Calculated properties

At the r2SCAN+rVV10 level, Sr2O2F2 (space group C2/m) shows a shear elastic modulus of 33 GPa and a Young's modulus of 88 GPa.

At the r2SCAN+rVV10 level, HgTmCsS3 (space group Cmcm) shows a shear elastic modulus of 21 GPa and a Young's modulus of 51 GPa.

According to r2SCAN+rVV10, Cs5P2I2 (space group Cmce) has a shear elastic modulus of 6 GPa and a Young's modulus of 16 GPa.

At the r2SCAN+rVV10 level, Bi2Sb2Te3Se3 (space group R3m) shows a shear elastic modulus of 20 GPa and a Young's modulus of 50 GPa.

According to DFT (r2SCAN), CdRh24Co23As24 (space group Pm) has a shear elastic modulus of 55 GPa and a Young's modulus of 150 GPa.

At the DFT (r2SCAN) level, Li9Nb14S28 (space group P-1) shows a shear elastic modulus of 47 GPa and a Young's modulus of 115 GPa.

At the DFT (r2SCAN) level, OsMo15 (space group Pm-3m) shows a shear elastic modulus of 129 GPa and a Young's modulus of 335 GPa.

At the r2SCAN+rVV10 level, Ag3YTe3 (space group R-3) shows a shear elastic modulus of 18 GPa and a Young's modulus of 47 GPa.